Calculated properties

[PBEsol] TaC in P3m1: density of states N(E) averaged over approximately EF ± 0.2 eV = 0.729 states/eV per atom
[PBE+D3(BJ)] Be₃CS in P3m1, under biaxial strain of -2.4% in the (0001) plane: softest optical mode frequency at q = 0 (negative if unstable) = 138.0 cm^-1, mean high-frequency relative permittivity = 8.729
[HSE06@PBE] GeO2 in C2/c, +1% biaxial strain in the (001) plane, other dimensions held: calculated Eg^dir = 5.487 eV; vs lab value: unstrained GeO2 (rutile, P42/mnm): band gap 4.6 eV
[CHGNet 0.3.0 (machine-learned potential)] Mg6CuSn in Amm2, +2% biaxial strain in the (001) plane: strain energy = 1.732 meV atom⁻¹, mean in-plane normal stress in the tension-positive convention = 0.684 GPa
[PBEsol] CaZrPd₄Bi₂ in R3̄m, 4 GPa: calculated energy band gap = 0.0 eV
[PET-OMat-S (machine-learned potential)] ZnCdSi2O6 in Cm, -0.75% biaxial strain in the (010) plane: volume = 10 A^3/atom
[PBE] TiMoSi₄ in Amm2, under biaxial strain of +1% in the (001) plane: a = 3.599 angstrom, b = 3.520 angstrom, c = 13.60 angstrom, D_calc = 4.937 g/cc, nearest-neighbor distance averaged over all atoms = 2.515 angstrom, min. Mo–1NN distance = 2.617 angstrom
[SevenNet-l3i5 (machine-learned potential)] YTiO₃ in Pm3̄m: formation enthalpy = -3.0 eV atom⁻¹
[AM05] YScTa₂O₈ in P2, under biaxial strain of +0.8% in the (001) plane: directionally averaged hole effective mass (harmonic mean) = 2.371 m0, strain energy = 1.154 meV atom⁻¹, mean in-plane normal stress in the tension-positive convention = 1.916 GPa
[GLLB-SC] zinc blende SiGe, under biaxial strain of -0.75% in the (001) plane: directionally averaged hole effective mass (harmonic mean) = 0.156 m0
[rev-vdW-DF2] Ge₈SSe₄Te₃ in Pm, +4.5% uniaxial strain parallel to [010]: directionally averaged hole effective mass (harmonic mean) = 0.382 m0, strain energy = 7.228 meV atom⁻¹, uniaxial stress (tension positive) = 2.219 GPa
[SevenNet-0 (machine-learned potential)] Fe5Ni3 in C222: volume = 11 A^3/atom
[EAM (force field)] Mo2PtAg in Pmm2, -3.6% uniaxial strain along [010]: strain energy = 11.95 meV atom⁻¹, uniaxial stress (tension positive) = -6.306 GPa
[HSE06@PBE] 4H-SiC in P63mc, started as P63mc: calculated energy band gap = 3.2 eV; vs lab value: band gap 3.26 eV (4H, 300 K)
[PBE] Pd₂Au₃Bi₂Si₃ in P2/m (remark: doubtful: it includes the strain energy of another functional's geometry): formation enthalpy = 0.0 eV atom⁻¹
[PBEsol] Nb₂AsP in Imm2, under biaxial strain of -2.25% in the (001) plane: a = 3.279 angstrom, b = 3.326 angstrom, c = 11.72 angstrom, D_calc = 7.577 g/cc, nearest-neighbor distance averaged over all atoms = 2.520 angstrom, min. P–1NN distance = 2.503 angstrom